Calculations on LuSi [Cmcm] (0.2 at.% excess Lu) with PBEsol + dilute-defect thermodynamics (remark: the same calculation in r2SCAN missed its lab check on diffusion in compounds) yield a Q_eff for Lu vacancy-mediated diffusion, ∥ b, 300 °C (E_f + E_m) of 6.96 eV, an effective activation energy for diffusion via Lu interstitials along the b axis at 300 °C (formation + migration) of 6.33 eV and an effective activation energy for diffusion via Si interstitials along the b axis at 300 °C (formation + migration) of 6.49 eV.
Calculations on cubic Al3Lu [No. 221] (Lu-rich by 0.2 at.%) with PBEsol + dilute-defect thermodynamics (remark: the same calculation in r2SCAN missed its lab check on diffusion in compounds; a lower path may exist) yield an apparent activation energy for diffusion by the Lu vacancy mechanism at 300 °C, including vacancy formation and migration of 6.52 eV, an apparent diffusion activation energy at 300 °C, Al antisite–vacancy complex mechanism, formation plus migration of 9.88 eV, an effective diffusion activation energy at 300 °C, divacancy mechanism, including formation and migration terms of 5.57 eV and a Q_eff (300 °C, Lu interstitial, formation + migration) of 2.77 eV.